compound	system	theory	remark	segregation energy from a substitutional site in bulk TiSi2 (negative if bound) [eV]
Cl substituting for Si at the coincidence interface of C54 TiSi2(001) with two sheets of graphene	substituting on the most open Si site, one solute atom per 0.59 nm², matched at 1:4 surface cells, rotated by 0.1°, graphene strained by -2.8% and -3.4%, with a the shortest axis and c the longest	r²SCAN+rVV10	not checked against measurements; an idealized interface, with no sites tried inside the graphene	-2.64